Calculations on F vacancy in orthorhombic BaF2 [Pnma] (site 4c at 0.47 0.25 0.83, in the growth that favours it most) with r2SCAN with HSE06 band edges yield a formation energy for EF in the middle of the band gap of -1.77 eV.